| Formula | System | Theory | Remark | Result |
|---|---|---|---|---|
| the gas-phase ligand exchange SnCl2 + AlH(CH3)2 → SnHCl + Al(CH3)2Cl | - | PW6B95-D3(BJ)//ωB97X-D3(BJ) | not checked against measurements | H(products) − H(reactants) at 298 K -20.0 kJ mol⁻¹ |
| bimolecular gas-phase exchange Mo(CH3)3F3 + Al(CH3)3 → Mo(CH3)4F2 + Al(CH3)2F | - | PW6B95-D3(BJ)//ωB97X-D3(BJ) | not checked against measurements | H(products) − H(reactants) at 298 K -80.4 kJ mol⁻¹ |
| the gas-phase protolysis MoO2BrF + HF → MoO2F2 + HBr | - | CCSD(T)//ωB97X-D3(BJ) | the same calculation in ωB97M-V missed its lab check on transition metals' reaction enthalpies | H(products) − H(reactants) at 298 K 13.8 kJ mol⁻¹ |
| the gas-phase addition WO2Cl2 + HF → WO(OH)Cl2F | - | CCSD(T)//ωB97X-D3(BJ) | not checked against measurements | H(products) − H(reactants) at 298 K -43.4 kJ mol⁻¹ |
| gas-phase reaction TiH2Br2 + H2 → TiH3Br + HBr | - | PW6B95-D3(BJ)//ωB97X-D3(BJ) | the same calculation in ωB97M-V missed its lab check on transition metals' reaction enthalpies | H(products) − H(reactants) at 298 K 200.0 kJ mol⁻¹ |
| bimolecular gas-phase exchange RhHCl2 + BH3 → RhH2Cl + BH2Cl | - | PW6B95-D3(BJ)//ωB97X-D3(BJ) | not checked against measurements | H(products) − H(reactants) at 298 K -68.7 kJ mol⁻¹ |
| bimolecular gas-phase exchange MoF5 + AlH(CH3)2 → MoHF4 + Al(CH3)2F | - | PBE0-D3(BJ)//ωB97X-D3(BJ) | not checked against measurements | H(products) − H(reactants) at 298 K -103.0 kJ mol⁻¹ |
| bimolecular gas-phase exchange WCl5 + GeH4 → WHCl4 + GeH3Cl | - | PBE0-D3(BJ)//ωB97X-D3(BJ) | not checked against measurements; strong spin-orbit coupling is left out | H(products) − H(reactants) at 298 K 19.2 kJ mol⁻¹ |
| the gas-phase oxidative addition Rh(Me-amd)(CO)2 + CH3CH2I → Rh(Me-amd)(C2H5)I(CO)2 | Me-amd: N,N'-dimethylacetamidinate | r2SCAN-D4//ωB97X-D3(BJ) | the same calculation in ωB97M-V missed its lab check on transition metals' reaction enthalpies; a species has a lower, rearranged form; the path may end in a higher isomer of the product | H(products) − H(reactants) at 298 K -62.5 kJ mol⁻¹ |
| gas-phase ligand exchange Al(CH3CH(CH3)O)(CH3)2 + GeH4 → AlH(CH3CH(CH3)O)(CH3) + GeH3CH3 | - | PBE0-D3(BJ)//ωB97X-D3(BJ) | not checked against measurements | H(products) − H(reactants) at 298 K 17.2 kJ mol⁻¹ |
| gas-phase reaction Rh(CH3O)2F4 + CH3OH → Rh(CH3O)3F3 + HF | - | PW6B95-D3(BJ)//ωB97X-D3(BJ) | the same calculation in ωB97M-V missed its lab check on transition metals' reaction enthalpies | H(products) − H(reactants) at 298 K -60.3 kJ mol⁻¹ |
| gas-phase ligand exchange between SiH3N(CH3)2 and In(CH3)3 to give SiH2(CH3)(N(CH3)2) and InH(CH3)2 | - | r2SCAN-D4//ωB97X-D3(BJ) | not checked against measurements | H(products) − H(reactants) at 298 K -29.0 kJ mol⁻¹ |
| gas-phase oxidative addition Ir(hfac)(CO)2 + SiH2Cl2 -> IrH(SiHCl2)(hfac)(CO)2 (hfac = hexafluoroacetylacetonate) | hfac: hexafluoroacetylacetonate | PW6B95-D3(BJ)//ωB97X-D3(BJ) | the same calculation in ωB97M-V missed its lab check on transition metals' reaction enthalpies | H(products) − H(reactants) at 298 K -43.5 kJ mol⁻¹ |
| the gas-phase ligand exchange HfCl4 + Ga(CH3)3 → Hf(CH3)Cl3 + Ga(CH3)2Cl | - | r2SCAN-D4//ωB97X-D3(BJ) | not checked against measurements | H(products) − H(reactants) at 298 K 33.7 kJ mol⁻¹ |
| reaction Sn(N(CH3)2)4(g) + SiH4(g) → Sn(N(CH3)2)3(SiH3)(g) + HN(CH3)2(g) | - | ωB97M-V//ωB97X-D3(BJ) | not checked against measurements | H(products) − H(reactants) at 298 K -16.3 kJ mol⁻¹; Gibbs free energy of reaction at 100 °C and 1 bar -34.5 kJ mol⁻¹; Gibbs free energy of reaction at 200 °C and 1 bar -39.4 kJ mol⁻¹; Gibbs free energy of reaction at 300 °C and 1 bar -44.3 kJ mol⁻¹; Gibbs free energy of reaction at 400 °C and 1 bar -49.2 kJ mol⁻¹ |
| the gas-phase protolysis WH(O)2Cl + H2 → WH2(O)2 + HCl | - | PBE0-D3(BJ)//ωB97X-D3(BJ) | the same calculation in ωB97M-V missed its lab check on transition metals' reaction enthalpies | H(products) − H(reactants) at 298 K 140.8 kJ mol⁻¹ |